Q: What does BEEF-vdW give for a (100)-oriented tetragonal LaNiSiN surface (P4/nmm, #129) (3.8 Å film) (remark: doubtful: it includes the strain energy of another functional's geometry)?
A: The surface energy is 1.34 J/m².

Q: What does HSE06 hybrid DFT give for a (100)-oriented orthorhombic Zn2CdTe3 surface (Cmc2_1, #36) (19.7 Å film)?
A: The surface energy is 0.22 J/m².

Task: estimate the GGA-PBEsol result for the (100) surface of Ba3In2Ge2 (Immm) (8.9 Å film).
Answer: surface energy 0.71 J/m²

Q: What does PBEsol+U give for a (010)-oriented orthorhombic Sr2Zn3O5 surface (Immm, #71) (8.4 Å film) (remark: doubtful: it includes the strain energy of another functional's geometry)?
A: The surface energy is 0.80 J/m².

Q: What does PET-MAD-S 1.6 (machine-learned potential) give for a (11-20)-oriented hexagonal LiO surface (P-6m2, #187) (7.8 Å film)?
A: The surface energy is 1.07 J/m².

Q: What does r2SCAN meta-GGA give for a (100)-oriented orthorhombic Nb5Co surface (Cmmm, #65) (9.1 Å film)?
A: The surface energy is 2.26 J/m².

Task: estimate the WC result for a (110)-oriented tetragonal LaPtAs surface (I4_1md, #109) (4.5 Å film) (remark: doubtful: it includes the strain energy of another functional's geometry).
Answer: surface energy 1.20 J/m²

Q: What does PET-OMat-S (machine-learned potential) give for a (11-20)-oriented hexagonal BaCaNi4Ge2 surface (P-6m2, #187) (10.2 Å film)?
A: The surface energy is 1.01 J/m².